Simulation summary

TiN(111) bearing a full monolayer of O on the next N sites, one third of them capped with H, vs. amorphous SiO2 at 4.1 OH/nm², initial uptake of bis(acetylacetonato)dicarbonylruthenium with no inhibitor, precursor gas at 10 Pa | transition-state theory on r²SCAN+rVV10 (no better than guessing on published processes) (remark: this method missed its lab check on sticking probabilities; first steps on ideal surfaces, not a film's selectivity; one patch of a glass that a learned potential made; the slab has a lower form; this approach missed its lab check on selectivity; uptake on SiO2 is rough; uptake on oxidised TiN is rough) | decades of uptake selectivity, oxidised TiN over SiO2, at 250 °C: 3.7 | decades of uptake selectivity, oxidised TiN over SiO2, at 350 °C: 1.8